HSE12s predicts that Mg4HgSSe4 in R3m, rhombohedral has a calculated band gap of 1.8 eV.

PET-OMAD-S (machine-learned potential) predicts that NbHfVC3 in P-3m1, trigonal has an elastic constant C44 of 198.6 GPa, a Poisson's ratio (Hill average) of 0.234, a longitudinal speed of sound in a polycrystal of 7.283 km/s, a transverse speed of sound in a polycrystal of 4.294 km/s and an elastic Debye temperature of 644.7 K.

RPA@r2SCAN predicts that ZnInYLa in F-43m, cubic has a formation energy of -0.4 eV per atom.

r2SCAN meta-GGA gives AuPdZr4 in Cmmm, orthorhombic a volume of 21 Å³ per atom.